DFT results

With rev-vdW-DF2, we obtain for an ordered monolayer of the carboxylic acid C7H5F9O2 (R-COOH → RCOO* + ½ H2, R = 1H,1H,2H,2H-perfluorohexyl) on uncoated NiAl(110) substrate (3.46 molecules per nm², 2 per cell) a n(gauche) for the tail bonds of 0 per cell, an average number of bonds formed with the substrate of 2 per molecule and an average length of the bonds between the molecule's oxygen and surface aluminum of 1.90 Å. Calculations on an ordered monolayer of the thiol C11H24OS (R-SH → RS* + ½ H2, R = 11-hydroxyundecyl) on bare Al(111) (3.63 molecules per nm², 1 per cell) with rev-vdW-DF2 yield a n(gauche) for the tail bonds of 0 per cell, an average number of bonds formed with the substrate of 2 per molecule and an average length of the bonds between the molecule's sulfur and surface aluminum of 2.45 Å.